First-principles data

cubic Al (space group Fm-3m, No. 225), uniaxial deformation normal to the (100) planes, Poisson effect suppressed by GGA-PBEsol (remark: not checked against measurements; in r2SCAN an instability sets in before the peak) → theoretical strength in uniaxial strain, taken at the first true-stress peak 13.2 GPa, critical engineering strain εc at peak tensile stress 33 %
rhombohedral Al2 O3 (space group R-3c, No. 167), corundum-type, uniaxial strain ⊥ (10-10), laterally clamped by GGA-PBEsol (remark: not checked against measurements) → theoretical strength in uniaxial strain, taken at the first true-stress peak 36.8 GPa, critical engineering strain εc at peak tensile stress 13.8 %
cubic Cu (space group Fm-3m, No. 225), uniaxial deformation normal to the (111) planes, Poisson effect suppressed by GGA-PBEsol (remark: not checked against measurements; in r2SCAN an instability sets in before the peak) → theoretical strength in uniaxial strain, taken at the first true-stress peak 25.9 GPa, critical engineering strain εc at peak tensile stress 24 %
W (space group Im-3m), in uniaxial strain normal to (100), lateral lattice held by GGA-PBEsol (remark: not checked against measurements; in r2SCAN an instability sets in before the peak) → theoretical strength in uniaxial strain, taken at the first true-stress peak 54.7 GPa, critical engineering strain εc at peak tensile stress 30 %
orthorhombic Ni1 Si1 (space group Pnma, No. 62), structure type MnP, lattice parameters b < a < c, loaded normal to (100) under uniaxial strain conditions, zero lateral strain by GGA-PBEsol (remark: not checked against measurements; not well converged with the k-mesh, so an early peak may not be real) → theoretical strength in uniaxial strain, taken at the first true-stress peak 30.2 GPa, critical engineering strain εc at peak tensile stress 24 %
cubic Al1 Ru1 (space group Pm-3m, No. 221), uniaxial deformation normal to the (100) planes, Poisson effect suppressed by RPBE (remark: not checked against measurements; the structure may change to another form before the highest stress; the functionals may not fail in the same way; in r2SCAN an instability sets in before the peak) → theoretical strength in uniaxial strain, taken at the first true-stress peak 34.9 GPa, critical engineering strain εc at peak tensile stress 54 %
AlN (space group P63mc), wurtzite structure, in uniaxial strain normal to (0001), lateral lattice held by HSE06 on r²SCAN geometries (remark: not checked against measurements) → uniaxial-strain theoretical strength σth (estimated at the strain of the r²SCAN stress peak) 41.1 GPa